{"formula": "single hafnium atom substituted into the rhodium lattice 3.7 Å beneath the (100) face", "xc": "rev-vdW-DF2", "remark": "this method missed its lab check on pure metals", "reaction energy ΔE for host + Hf(s) → Hf-substituted host + Rh(s) [eV]": -2.29}
{"formula": "C in place of one Al atom 5.8 Å below the Al-terminated RuAl(100) surface", "case": "C relaxes off the site", "xc": "BEEF-vdW on rescaled rev-vdW-DF2 geometries", "remark": "the same calculation in rev-vdW-DF2 missed its lab check on pure metals", "reaction energy for C substitution on the Al site, consuming CH4(g) and producing 2 H2(g) and Al(s) [eV]": 5.01}
{"formula": "single fluorine atom substituted into the ruthenium lattice 4.6 Å beneath the (10-10) face", "xc": "rev-vdW-DF2", "remark": "this method missed its lab check on pure metals", "E_f(F_Ru) vs. HF(g) − 0.5 H2(g) and solid Ru [eV]": 4.41}
{"formula": "Au substituting for Ta in amorphous TaN", "case": "avg. over sites", "xc": "RPBE on r2SCAN geometries", "remark": "not checked against measurements; a learned potential made the glass", "E_sub with μ_Au and μ_Ta set to the bulk elements [eV]": 2.80}
{"formula": "substitutional O at the Co site 0.2 Å below the Al/Co-terminated CoAl(110) surface", "case": "relaxed O position: off-site", "xc": "r2SCAN+rVV10 on rescaled rev-vdW-DF2 geometries", "remark": "the same calculation in rev-vdW-DF2 missed its lab check on pure metals; the slab may have a lower magnetic state; metastable, as the impurity lies lower away from the site", "substitutional incorporation energy of O from H2O gas, with H2 released and the displaced Co placed in ferromagnetic solid Co [eV]": -0.43, "energy of segregation from the corresponding site 4.1 Å deep to this site (negative if favorable) [eV]": -2.24}
{"formula": "one I atom filling a single Si vacancy 5.4 Å beneath the Sc-terminated (010) facet of ScSi", "case": "axes c < a < b", "xc": "rev-vdW-DF2", "remark": "this method missed its lab check on pure metals", "E_f(I_Si) vs. HI(g) − 0.5 H2(g) and solid Si [eV]": 1.91}
{"formula": "single oxygen atom substituted into the tungsten lattice 3.1 Å beneath the (100) face", "case": "relaxed O position: off-site", "xc": "rev-vdW-DF2", "remark": "this method missed its lab check on pure metals", "formation energy of substitutional O on the W site relative to H2O(g) − H2(g) and W(s) [eV]": 2.88, "energy of segregation from the corresponding site 4.6 Å deep to this site (negative if favorable) [eV]": -0.36}
{"formula": "Hf on Ti's site in amorphous TiN", "case": "mean over sites", "xc": "r²SCAN", "remark": "not checked against measurements; a learned potential made the glass", "E_sub with μ_Hf and μ_Ti set to the bulk elements [eV]": -0.02}